Simulation summary

r2SCAN with half a core hole predicts that an O atom (of a hydroxyl; neighbours In at 2.13 Å (which has 5 O), In at 2.19 Å (6 O); H at 0.979 Å; 0.98 Å from the defect) at interstitial H (charge +1; as a hydroxyl; nearest metals Zn at 2.3 Å, In at 2.5 Å, In at 2.6 Å, Ga at 2.8 Å and Zn at 3.0 Å) in amorphous form of InGaZnO$_4$ (1 eV broadening, energies calibrated against the measured ZnO peak) (remark: such values missed their lab check; a learned potential made the glass) has an oxygen K-edge XAS onset (0.25 Mb cross-section threshold) of 533.28 eV, an O K-edge XAS centroid (528–548 eV) of 539.70 eV, an O K-edge XAS peak position (1st of 2 peaks) of 537.5 eV and an energy of the 2nd of 2 peaks in the O K-edge XANES of 540.1 eV.